[r²SCAN] hafnium nickel carbide (HfNiC) (P-62m): DOS at E_F = 0.12 per eV per atom
[r²SCAN] MgFe4Al8 (I4/mmm): Bader volume averaged over Mg sites = 6.1 Å3, Bader volume averaged over Fe sites = 21.9 Å3, Bader volume averaged over Al sites = 11.6 Å3
[r²SCAN] intermetallic CoZn4 (I4/m): lightness (L*) = 82, color coordinate a* = 2, b* value = -3, chroma in the CIE L*a*b* colour space = 3
[r²SCAN+rVV10] hydrazinium cadmium sulfate (P-1): principal component of the electric field gradient at the cadmium site = -9.76 ×10²¹ V/m², EFG asymmetry parameter η at the Cd site = 0.47, principal component of the electric field gradient at the sulfur site = 0.34 ×10²¹ V/m², EFG asymmetry parameter η at the S site = 0.55, S quadrupolar coupling constant C_Q (absolute value) = 0.565 MHz, maximum sulfur nuclear quadrupole resonance (NQR) frequency = 0.296 MHz
[r²SCAN] titanium rhodium antimonide (Ti10RhSb5) (I422): V/N = 18.1 Å³ per atom
[r²SCAN] intermetallic Pa5Zr (C2/m): DOS at E_F = 1.75 per eV per atom
[r²SCAN] barium gold zinc silicide (Ba2Au4ZnSi3) (P-4m2): rigidity modulus = 34.9 GPa, E-modulus = 91.5 GPa, Poisson ratio = 0.31, volumetric mass density = 9.36 g cm⁻³, bulk modulus = 81.0 GPa, universal elastic anisotropy index = 0.56
[r²SCAN] YMgNiPd (F-43m): NN Mg–Ni separation = 2.85 Å, NN Y–Ni separation = 2.85 Å, NN Y–Pd separation = 2.85 Å